Ir2NbV5 (P-4m2) was studied in r2SCAN meta-GGA, where its resistivity times mean free path along worst axis equals 13.9 ×10⁻¹⁶ Ω m².
Within r2SCAN meta-GGA, InSe2Ta (P-6m2) is found to have a resistivity times mean free path along worst axis of 45.1 ×10⁻¹⁶ Ω m².
Ag2Al2La (P4/nmm) was studied in r2SCAN meta-GGA, where its resistivity times mean free path along worst axis equals 19.6 ×10⁻¹⁶ Ω m².
Ge3Ni2Y3 (Cmcm) was studied in r2SCAN meta-GGA, where its resistivity times mean free path along worst axis equals 44.4 ×10⁻¹⁶ Ω m².
Within r2SCAN+rVV10, As2Br2ClHg6 (P-1) is found to have a resistivity times mean free path along worst axis of 806 ×10⁻¹⁶ Ω m².
Within r2SCAN meta-GGA, Pd2Se (C2/c) is found to have a resistivity times mean free path along worst axis of 14.3 ×10⁻¹⁶ Ω m².
As3AuTe4 (I4/mmm) was studied in r2SCAN+rVV10, where its resistivity times mean free path along worst axis equals 12.9 ×10⁻¹⁶ Ω m².
Within r2SCAN meta-GGA, ZrRhZn2 (Pmmn) is found to have a resistivity times mean free path along worst axis of 16.9 ×10⁻¹⁶ Ω m².